Computed values

According to HSE06 on r2SCAN geometries, a Zn atom (bonded to 4 O at 1.98 to 2.01 Å) in non-crystalline InGaZnO4 (defect-free, melt-quenched sample 2) (remark: such values missed their lab check; a learned potential made the glass) has a C_Q (e²qQ/h) of ⁶⁷Zn of 16.7 MHz.